Simulation summary

- CsO₃ (cesium ozonide) in No. 14, (010) surface plane, 9.0 Å thick film: SOGGA (remark: doubtful: it includes the strain energy of another functional's geometry) surface energy per unit area 0.1 J/m^2
- V-Au compound VAu₈ in No. 139, (001) surface plane, 6.0 Å thick film: r²SCAN (remark: not the ground state) surface energy per unit area 1.2 J/m^2